Calculated properties

Calculations on a vacancy–hydrogen defect pair (V_Si–H_i) in 4H-silicon carbide (P6_3mc) (4H polytype, charge -2, spin 1/2, on the quasi-cubic site of Si, about C1 symmetry, nucleus: C with 3 Si at 1.83 to 1.84 Å, with the most spin) with HSE yield an isotropic ¹³C hyperfine coupling a of 110 MHz, an axial ¹³C hyperfine coupling b (A∥ = a + 2b) of 60.0 MHz, a net spin on the atom (in its Voronoi cell) of 0.681 electrons, a net s spin on the atom (in its PAW sphere) of 0.027 electrons and a net p spin on the atom (in its PAW sphere) of 0.341 electrons.